Computed values

## (100) tetragonal TaNb<sub>2</sub>CrN<sub>2</sub> surface (#129), 9.2-Å-thick slab
DFT-PBEsol results
work function: 3.87 eV

## (100) tetragonal YbFe<sub>2</sub>Ge<sub>2</sub> surface (#139), 3.9-Å-thick slab
PBEsol+SOC results
remark: 4f moments left out
density of states within about 0.2 eV of the Fermi level: 0.836 states/eV per atom
largest spin moment on one atom: 1.888 μB
largest orbital moment on one atom, in size: 0.064 μB

## Sc2FeSiSn (C2/m)
DFT-PBEsol results
lattice constant a: 10.12 Å
lattice constant b: 4.020 Å
lattice constant c: 9.931 Å

## monoclinic Mo3ReS10Ta (Cm, #8)
HSE12s results
electron effective mass: 1.21 electron masses

## trigonal BaMoSbO<sub>6</sub> (#149), neutral Sb<sub>i</sub>, 27-atom simulation cell
DFT-r2SCAN results
largest shift of a host atom: 0.675 Å

## monoclinic Ta<sub>2</sub>NbNi<sub>3</sub>Al<sub>6</sub> (#8), neutral V<sub>Ta</sub> (next to 7 Al, 5 Ni and 2 Ta), 36-atom host supercell, chemical potentials taken from the elemental phases
DFT-r2SCAN results
formation energy: 1.59 eV

## HfTaVSi6 (P2), Ga substituting for Si (next to 1 Hf, 5 Si, 1 Ta and 3 V), 1 in 24
DFT-r2SCAN results
lattice constant a: 4.739 Å
lattice constant b: 6.569 Å
lattice constant c: 4.784 Å
mean distance from the doped site to its 10 nearest neighbours: 2.708 Å
change in volume per atom: 0.580 %

## Zr4NbN4 (I4/m)
DFT-PBEsol results
elastic constant C33: 484.6 GPa
elastic constant C44: 113.6 GPa
Poisson's ratio (Hill average): 0.257
longitudinal speed of sound in a polycrystal: 7.564 km/s
transverse speed of sound in a polycrystal: 4.329 km/s
elastic Debye temperature: 613.3 K

## Mg2NiS2O2 (Cmmm)
DFT (LDA) results
theoretical band gap: 0.00 eV

## MgHfO3 (R-3), (10-11) surface, 8.7 Å film
DFT-r2SCAN results
electron affinity: 2.40 eV

## tetragonal BaAg<sub>4</sub>As<sub>2</sub> (#136)
OFR2 results
density of states within about 0.4 eV of the Fermi level: 0.226 states/eV per atom

## rhombohedral RbErO<sub>2</sub> (#166)
DFT-PBEsol results
theoretical band gap: 0.46 eV

## (100) tetragonal Rh<sub>3</sub>Pd surface (#139), 7.6-Å-thick slab
DFT-r2SCAN results
density of states within about 0.2 eV of the Fermi level: 1.798 states/eV per atom

## Zr3Co2PdAl3 (P-62m), (10-10) surface, 18.0 Å film
vdW-DF-cx results
theoretical band gap: 0.00 eV

## tetragonal Mg<sub>2</sub>Cd<sub>3</sub>S<sub>4</sub>Te (#119)
DD-r²SCANH results
theoretical widest gap near the Fermi level: 2.416 eV
theoretical gap between filled and empty levels: 2.416 eV

## tetragonal Zr<sub>2</sub>MoSi<sub>2</sub> (#127), In<sub>Si</sub>, substituted fraction x = 1/12
DFT-HSE06 results
substitution energy: 2.63 eV